DFT results

## oxygen vacancy with added NH near the interface of monoclinic HfO2(001) on amorphous SiO2, distance to interface 1 = 0.7 Å, in m-HfO2
hybrid DFT (HSE06) results
remark: one site in one model; the passivant doesn't stay bonded at the defect; not checked against measurements
binding energy (positive if bound) relative to a free NH radical (Fermi level at the CBM of monoclinic HfO2): 7.71 eV

## O vacancy with added NH near the interface of SiO2 on relaxed Si0.25Ge0.75(001), distance from interface 1 into the amorphous SiO2: 0.0 Å
HISS results
remark: one site in one model; not checked against measurements
binding energy (positive if bound) relative to a free NH radical (charge 0 before and after): 5.26 eV
binding energy (positive if bound) relative to a free NH radical (Fermi level at the VBM of Si0.25Ge0.75): 5.26 eV
binding energy (positive if bound) relative to a free NH radical (Fermi level at mid-gap of Si0.25Ge0.75): 5.26 eV
binding energy (positive if bound) relative to a free NH radical (Fermi level at the CBM of Si0.25Ge0.75): 5.26 eV

## O vacancy with added NH near the interface of SiO2 on Si(001) (model 2), 0.8 angstroms inside the silicon from interface 1
hybrid DFT (HSE06) results
remark: one site in one model; not checked against measurements
binding energy (positive if bound) relative to a free NH radical (charge 0 before and after): 4.89 eV
binding energy (positive if bound) relative to a free NH radical (Fermi level at the VBM of Si): 4.89 eV
binding energy (positive if bound) relative to a free NH radical (Fermi level at mid-gap of Si): 4.89 eV
binding energy (positive if bound) relative to a free NH radical (Fermi level at the CBM of Si): 4.89 eV

## an As vacancy with added NH near the interface of Al2O3 on As-terminated In0.5Ga0.5As(001), 1.1 Å into the In0.5Ga0.5As from interface 1, the upper As-terminated (001) face of In0.5Ga0.5As against Al2O3
DFT (r2SCAN) results
remark: one site in one model; includes a wider rearrangement of the stack; not checked against measurements
binding energy (positive if bound) relative to a free NH radical (charge 0 before and after): 4.65 eV
binding energy (positive if bound) relative to a free NH radical (charge -1 before and after): 5.06 eV

## an O vacancy with added NH near the interface of SiO2 on the polar faces of 4H-SiC (model 3), 0.8 Å into the amorphous SiO2 from interface 1, the Si face, (0001), of 4H-SiC against SiO2
DFT (r2SCAN) results
remark: one site in one model; the passivant doesn't stay bonded at the defect; its rebonding leaves an atom further out short of a bond; not checked against measurements
binding energy (positive if bound) relative to a free NH radical (charge +1 before and after): 5.65 eV

## an O vacancy with added NH near the interface of amorphous HfO2 on monolayer WSe2, 2.0 Å into the amorphous HfO2 from interface 1
HISS results
remark: one site in one model; not checked against measurements
binding energy (positive if bound) relative to a free NH radical (charge 0 before and after): 7.31 eV

## regular Si-Si bond with added NH near the interface of Si4O5N2 on Si(001), distance from interface 2 into the amorphous Si4O5N2: 0.1 Å
DFT (r2SCAN) results
remark: one site in one model; a lower state of another sort isn't counted; a lower structure may be missing; the passivant doesn't stay bonded at the defect; the defect moves or rebonds away from this site; not checked against measurements
binding energy (positive if bound) relative to a free NH radical (charge 0 before and after): 4.82 eV
binding energy (positive if bound) relative to a free NH radical (Fermi level at the VBM of Si): 4.82 eV
binding energy (positive if bound) relative to a free NH radical (Fermi level at mid-gap of Si): 4.82 eV
binding energy (positive if bound) relative to a free NH radical (Fermi level at the CBM of Si): 4.82 eV

## NH-decorated O vacancy near the interface of amorphous SiO2 on a MoS2 monolayer, distance from interface 1 into the amorphous SiO2: 1.8 Å
HISS results
remark: one site in one model; not checked against measurements
binding energy (positive if bound) relative to a free NH radical (charge 0 before and after): 6.87 eV
binding energy (positive if bound) relative to a free NH radical (Fermi level at mid-gap of monolayer MoS2): 6.87 eV
binding energy (positive if bound) relative to a free NH radical (Fermi level at the CBM of monolayer MoS2): 6.87 eV